First-principles data

## TaAs [I41md], free-standing 2.93 nm thick (001) film, 20 atomic layers, unlike faces with the top one Ta-terminated
DFT (r2SCAN) results
remark: magnetic here, unlike the bulk, perhaps spuriously
density of states at the Fermi level: 0.229 states/(eV atom)

## titanium mononitride [Fm-3m], freestanding 1.06 nm (100) film, 5 atomic layers thick, top surface covered by an ordered nitrogen overlayer at 5.6 atoms nm⁻², T = 300 K, current ∥ [011]
PBEsol on rescaled r²SCAN geometries results
remark: not checked against measurements
ballistic conductance per width: 14.8 G₀/nm
ballistic conductance per cross-sectional area: 1.09 ×10¹⁵ S/m²
ratio to the bulk's ballistic conductance per area: 0.857
ratio to the bulk's conductivity (at the same constant relaxation time): 0.710
ratio to the clean film's ballistic conductance (along the same crystal direction): 0.837